Simulation summary

r2SCAN meta-GGA gives F in an interstitial position in AgCu7 (space group Pmmm) an Eb of one added F atom of 0.86 eV, an excess volume of the cell with one added F atom over the pristine cell of 15.6 Å³ and a ΔM_tot of the cell on adding one F atom of 0.00 Bohr magnetons. DFT (PBEsol) gives F in an interstitial position in C3GaTa4 (space group P63/mmc) an Eb of one added F atom of 1.83 eV, an excess volume of the cell with one added F atom over the pristine cell of 6.6 Å³ and a ΔM_tot of the cell on adding one F atom of 0.00 Bohr magnetons. r2SCAN meta-GGA gives F in an interstitial position in NaCl-type InP (remark: sensitive to the k-mesh, with the framework broken) an Eb of one added F atom of 3.60 eV. r2SCAN meta-GGA gives F in an interstitial position in C4TaTi4 (space group I4/m) an Eb of one added F atom of 3.75 eV, an excess volume of the cell with one added F atom over the pristine cell of 2.4 Å³ and a ΔM_tot of the cell on adding one F atom of 0.00 Bohr magnetons.